LiSr2MnH6 (No. 225); r²SCANh; computed band gap 2.8 eV
Cs2K4Au3S2 (No. 71); LDA; computed band gap 0.0 eV
Cs4NaGaO4 (I222); HSE06; computed band gap 3.9 eV
LiBiTi2O6 (No. 1); r²SCAN; computed band gap 3.0 eV
KLiBe2F6 (P42/n); r²SCAN+rVV10; computed band gap 7.5 eV
RbNaZnTe2 (No. 15); r²SCAN+rVV10; computed band gap 2.4 eV
lanthanum(III) tungstate (La2W3O12) (No. 15); HSE06; computed band gap 5.3 eV
Cs2GeBrCl3 (No. 44); HSE06; computed band gap 2.0 eV